Simulation summary

When electrons in LiBa2ReN4 (space group P21/m) is calculated with HSE06 + SOC, the Seebeck coefficient at 300 K (doping 1e+18 per cm³) is -481 μV/K, the Seebeck coefficient at 300 K (doping 1e+19 per cm³) is -286 μV/K, the Seebeck coefficient at 300 K (doping 1e+20 per cm³) is -113 μV/K and the Seebeck coefficient at 300 K (doping 1e+21 per cm³) is -23 μV/K. We ran r2SCAN+U on manganese(IV) carbonate (space group No. 14) (temp. 300 K) and found that its frequency below which heat is carried in 100 nm grains (50%) is 106 cm-1 and its frequency below which heat is carried in 100 nm grains (90%) is 248 cm-1. We ran r2SCAN meta-GGA on Li$_2$B$_2$S$_5$ (space group No. 63) (temp. 300 K) and found that its frequency below which heat is carried (50%) is 45 cm-1 and its frequency below which heat is carried (90%) is 127 cm-1. We ran HSE06 + SOC on holes in Ge3Si13 (space group P1) and found that its highest power factor over relaxation time (300 K) is 14 ×10¹⁰ W/(m K² s), its highest power factor over relaxation time (600 K) is 36 ×10¹⁰ W/(m K² s) and its highest power factor over relaxation time (900 K) is 59 ×10¹⁰ W/(m K² s).